Simulation summary

At the r2SCAN with HSE06 band edges level, H in an interstitial position (Hᵢ) in CdGa₄P₄S in #160 shows a transition level above valence band (+1/-1) of 1.30 eV and a transition level below conduction band (+1/-1) of 1.06 eV.

At the r2SCAN meta-GGA level, the Si-vacancy pair (SiGa–VIn) in InGaZnO₄ in #10 (compositionally ordered alloy) (remark: Si_Ga–v_In(+1) can rearrange into a lower defect; the host may rearrange around Si_Ga–v_In(+1); Si_Ga–v_In can rearrange into a lower defect) shows a transition level above valence band (+1/-1) of 0.02 eV.